DFT results

We ran hybrid DFT (HSE06) on Al on Hf's site next to Ta on Hf's site in HfO2 (space group Pca21) (charge +1, spin 1/2, about C1 symmetry, nucleus: Ta with 7 O at 1.93 to 2.26 Å, part of the defect, 4.19 Å from the atom with the most spin) (remark: the electron may be partly the host's own) and found that its net spin on the atom (in its Voronoi cell) is 0.000 electrons.

We ran DD-PBE0 on HSE06 geometries on a Re substitutional on Si in 4H-silicon carbide (space group #186) (4H polytype, charge +2, spin 1/2, on the quasi-cubic site of Si, about C1 symmetry, nucleus: Si with 4 C at 1.86 to 1.92 Å, 3.11 Å from the atom with the most spin, mean of 3 alike) and found that its net spin on the atom (in its Voronoi cell) is 0.023 electrons.